First-principles data

Within vdW-DF3-opt1, CuIr$_4$ in I4/m is found to have a DOS within ~0.4 eV of E$_F$ of 0.954 states/eV per atom.